First-principles data

| crystal | case | theory | remark | on-site force constant along the stiffest axis (all other atoms fixed) [eV/Å²] | self-force constant along the middle principal axis with the rest of the lattice frozen [eV/Å²] | self-force constant along the softest principal axis with the rest of the lattice frozen [eV/Å²] |
|---|---|---|---|---|---|---|
| sinoite (Si$_{2}$N$_{2}$O) | defect pair of a C dopant on a N site and a C dopant on a N site ($\mathrm{C_{N}}$–$\mathrm{C_{N}}$), charge +2, C1 symmetry, atom: the other of the defect's two C, with 1 C and 2 Si as neighbours | r²SCAN | the structure may be metastable in r2SCAN | 48.4 | 28.9 | 11.8 |